- hydroxylated HfO₂ (monoclinic) (1̄11), 2.3 terminal + 2.3 bridging OH/nm^2, reaction O-Hf(MeCp)2(OMe)* + H2O → O-Hf(MeCp)2(OH)* + MeOH (co-reactant's ligand exchange; following O-H* + Hf(MeCp)2Me(OMe) → O-Hf(MeCp)2(OMe)* + CH4; the grafted Hf is bonded to one O of the surface), surface cell area 1.31 nm²: r²SCAN+rVV10 Hf-O bond length of the newly formed bond in the product 2.10 Å
- Cu2O(100) with 5.6 bridging OH per nm² (a model of copper's native oxide), reaction O-H* + HfCp(OMe)3 → O-Hf(C5H5)(OMe)2* + MeOH (HfCp(OMe)3 = (cyclopentadienyl)trimethoxohafnium), 1.43 nm² cell: r²SCAN+rVV10 length of the new Hf-O bond in the product 1.95 Å
- α-quartz SiO2(0001) with 9.7 geminal silanols per nm², reaction O-H* + HfCl4 → O-HfCl3* + HCl (first ligand exchange), 1.44 nm² cell: r²SCAN+rVV10 Hf-O bond length of the newly formed bond in the product 1.94 Å
- amorphous InGaZnO₄ with 6.9 OH/nm², reaction O-H* + Hf(NMe2)4 → O-Hf(NMe2)3* + HNMe2 (Hf(NMe2)4 = tetrakis(dimethylamido)hafnium), 1.16 nm² surface unit cell: r²SCAN+rVV10 (remark: one patch of a glass that a learned potential made; the slab has a lower form) length of the new Hf-O bond in the product 1.89 Å
- Si(100)-(2×1):OH,H with one OH and one H per dimer and the OH groups aligned along one side of the row, reaction O-H* + O-Hf(NEtMe)3* → (O)2Hf(NEtMe)2* + HNEtMe (later ligand exchange; following O-H* + Hf(NEtMe)4 → O-Hf(NEtMe)3* + HNEtMe; the grafted Hf is bonded to one O of the surface), surface cell area 1.18 nm²: r²SCAN+rVV10 (remark: may be largely strain) Hf-O bond length of the newly formed bond in the product 1.98 Å
- bare bixbyite In2O3(111), reaction Hf(NMe2)4 → Hf(NMe2)3* + NMe2* (dissociative adsorption), surface cell area 1.78 nm²: r²SCAN+rVV10 (remark: charge probably enters the slab's conduction band, so it's sensitive to the k-mesh and method) Hf-O bond length of the newly formed bond in the product 2.03 Å, N-In bond length of the newly formed bond in the product 2.13 Å
- bare rutile TiO2(110), reaction Hf(NMe2)4 → Hf(NMe2)3* + NMe2* (dissociative adsorption), 1.15 nm² cell: r²SCAN+rVV10 (remark: sensitive to the slab's thickness) Hf-O bond length of the newly formed bond in the product 2.15 Å, N-Ti bond length of the newly formed bond in the product 1.88 Å
- bare α-Al2O3(0001), reaction HfCl4 → HfCl3* + Cl* (dissociative adsorption), 1.37 nm² cell: r²SCAN+rVV10 Hf-O bond length of the newly formed bond in the product 1.98 Å, Cl-Al bond length of the newly formed bond in the product 2.13 Å
- model native oxide of W: a-WO₃, 4.1 OH nm⁻², reaction Hf(NMe2)4 → Hf(NMe2)3* + NMe2* (Hf(NMe2)4 = tetrakis(dimethylamido)hafnium), 1.46 nm² surface unit cell: r²SCAN+rVV10 (remark: one patch of a glass that a learned potential made) length of the new Hf-O bond in the product 2.09 Å, length of the new N-W bond in the product 1.95 Å
- OH- and NH-terminated β-Si₃N₄(0001) (6.0 OH/nm², 6.0 NH/nm²), reaction O-H* + Hf(NMe2)4 → O-Hf(NMe2)3* + HNMe2 (Hf(NMe2)4 = tetrakis(dimethylamido)hafnium), 1.50 nm² surface unit cell: r²SCAN+rVV10 (remark: the slab has a lower form) length of the new Hf-O bond in the product 2.02 Å
- amorphous Ta₂O₅ with 4.7 OH/nm², reaction Hf(NO3)4 → Hf(NO3)3* + NO3* (with one of the surface's OH pulled off it and onto the Hf), 1.27 nm² surface unit cell: r²SCAN+rVV10 (remark: one patch of a glass that a learned potential made; the slab has a lower form) length of the new Hf-O bond in the product 1.88 Å, length of the new O-Ta bond in the product 2.27 Å